Simulation summary

SG4 predicts that Ca₂Cu₃Si (space group No. 166) has a volume per atom of 16.7 A^3/atom.

When unstrained SiO2 (amorphous, fused silica) is measured, the band gap is 9.0 eV (298 K). HISS gives orthorhombic tridymite (silicon dioxide) (space group No. 20) (+1% biaxial strain in the (100) plane) a calculated band-gap energy of 8.29 eV.

HSE06 hybrid DFT predicts that InBi₂O₄Br (space group No. 123) has a ΔHf of -1.28 eV/atom.

r2SCAN meta-GGA gives Y₃Au₂Ga (space group No. 123) a ρ × λ parallel to the c axis of 18.30 10⁻¹⁶ Ω m².

WC predicts that vacancy-ordered double perovskite Cs2TeCl6 (space group Fm-3m) has a ΔHf of -1.39 eV/atom.

DFT (PBEsol) predicts that AgAlSnS₄ (space group No. 82) has a calculated band-gap energy of 1.59 eV.

HSE06 hybrid DFT predicts that Au₄In₂Sn₃BiSb₂ (space group No. 121) has a calculated band-gap energy of 0.00 eV.

DFT (PBEsol) predicts that Sr₂Bi₂O₂Te₃ (space group No. 12) (remark: doubtful) has a mean high-frequency relative permittivity of 13.52 and a static refractive index n(0) averaged over directions of 3.677.